[r2SCAN meta-GGA] FeNbMo2Se8 (Pmm2, no. 25): mean local plus induced spin moment per Fe atom = 1.01 μ_B
[r2SCAN meta-GGA] Sc4CoNi2Cu (R-3m, no. 166): mean local plus induced spin moment per Co atom = 0.74 μ_B
[r2SCAN meta-GGA] Zr2MnZn (P4/mmm, no. 123): mean local plus induced spin moment per Mn atom = 1.84 μ_B
[r2SCAN meta-GGA] Sr2ZnRuO5 (Cmc21): mean local plus induced spin moment per Ru atom = 2 μ_B
[r2SCAN meta-GGA] Ti2Co2Pt (P4/mbm, no. 127): mean local plus induced spin moment per Co atom = 0.55 μ_B
[r2SCAN meta-GGA] Cs6VP4 (P63mc): mean local plus induced spin moment per V atom = 0.23 μ_B
[r2SCAN meta-GGA] Hf3Mn2Rh (P4/mmm): mean local plus induced spin moment per Mn atom = 0.34 μ_B
[r2SCAN+rVV10] GdZnInSe3 (Cmcm, no. 63): mean local plus induced spin moment per Gd atom = 7 μ_B